First-principles data

[RPBE on rescaled r²SCAN geometries] cubic Ir (Fm-3m, No. 225), brittle cleavage along a (111) sheet of In solutes occupying Ir lattice sites, 1 In per 4 primitive in-plane unit cells (planar density 3.91 × 10¹⁴ cm⁻²), electrically neutral cell, fracture plane between layers initially 2.22 Å apart (remark: the same calculation in r2SCAN missed its lab check): segregation energy per In atom from the bulk to the relaxed fracture surface (negative for an embrittler) = -1.55 eV, relative change in relaxed work of separation with respect to the pure crystal = -22.8 %